DFT results

- H at the [1-210](10-11) STGB in hcp Ru (tilt axis [1-210], boundary plane (10-11)), best interstitial site found, one segregated atom per 0.66 nm² of boundary plane: r²SCAN (remark: this method missed its lab check) ΔE_seg from a bulk Ru interstitial site (negative = attractive) -0.06 eV